DFT results

CoPtGeSi(100) slab [P21, monoclinic], 8.9 Å film by MACE-MPA-0 (machine-learned potential) => surface energy γ 0.8 J/m^2
PtPdSi2(100) slab [Pmn21, orthorhombic], 5.3 Å film by PBEsol => E_vac − E_F 4.8 eV
Mn9InGa2 [P-62m, hexagonal] by PBEsol (remark: doubtful) => atomic volume 12 A^3/atom
θ-Al2Cu [I4/mcm, tetragonal], neutral Al monovacancy, 24-atom cell, Cu-rich by PET-OMat-S (machine-learned potential) => defect formation energy 0.7 eV
BeCo [Pm-3m], (110) surface, 5.5 Å film by PBEsol => average DOS within approximately ±0.2 eV of the Fermi level 1.121 states/eV per atom, degree of spin polarisation around E_F -59.26 %, maximum local spin moment 0.891 μ_B
Pt3Au [Pm-3m, cubic] by r2SCAN => average DOS within approximately ±0.4 eV of the Fermi level 0.970 states/eV per atom
ordered W0.5Mo0.5N(110) slab [Pmm2, orthorhombic], 7.0 Å film by r2SCAN => E_vac − E_F 3.8 eV
Al6As5P [Cm, monoclinic] by PET-OMat-S (machine-learned potential) => B_0 70 GPa
ordered AlSb0.5As0.5 [P-4m2, tetragonal], Ge incorporated on the As sublattice, 1 in 8 by PBEsol => substitutional energy 1.4 eV
In5P2As2Sb(100) slab [Imm2, orthorhombic], 6.6 Å film by PBE+D3(BJ) => surface energy γ 0.7 J/m^2
BiSbTe3 [C2/m, monoclinic] by r2SCAN+D3(BJ) => atomic volume 34 A^3/atom
GeSi2N4 [P21/m], neutral N vacancy (site 2 of 4), 28-atom cell, from the pure elements by PET-OMat-S (machine-learned potential) => defect formation energy 3.1 eV